{"formula": "tetragonal SrIn2Bi", "sg": "P4/mmm, No. 123", "xc": "r²SCAN+rVV10", "CIELAB lightness L*": 87, "a* (CIELAB colour)": 1, "b* value": 1, "metric chroma C*ab": 2}
{"formula": "tetragonal SrRuRhAs2", "sg": "I-4m2, No. 119", "xc": "r2SCAN", "modulus of elasticity in shear [GPa]": 38.3, "E-modulus [GPa]": 100, "ν": 0.31, "calculated density [g cm⁻³]": 7.31, "bulk modulus B [GPa]": 81.5, "A^U": 2.4}
{"formula": "rhombohedral SrPdCuAl", "sg": "R3m, No. 160", "xc": "r2SCAN", "unscreened Drude ħω_p [eV]": 6.00, "minimum unscreened plasma energy over polarizations [eV]": 3.02, "lowest plasmon frequency [eV]": 7.07, "localized surface plasmon resonance quality factor −ε1/ε2 at 633 nm": 1.5, "solar absorptance αs (opaque) [%]": 31, "fraction of daylight transmitted by a 10-nm-thick film [%]": 58}
{"formula": "orthorhombic Hf2Pd3", "sg": "Cmcm, No. 63", "xc": "r2SCAN", "interband contribution to ε2 at 3 eV": 10, "interband contribution to ε2 at 5 eV": 15}